Simulation summary

crystal	case	theory	remark	d_min(Co–Co) [angstrom]	largest bonded Co–Co distance [angstrom]	length of the Co-Si bond to the adsorbed species [angstrom]
clean Co(0001)	surface Co atom (bonded to 9 Co, and to 2 Si of the adsorbate; 0.1 Å above the adsorbate-free surface's top heavy atom) beside intact adsorbed Si2H6, adsorbate coverage of 1.19 per nm²	r²SCAN+rVV10	partly dissociated, with a bond stretched by over 18%; at best metastable, as a reacted form is lower	2.44	2.56	2.23